GGA-PBEsol gives K3MoO3F3 (R3) a bulk modulus of 34 GPa.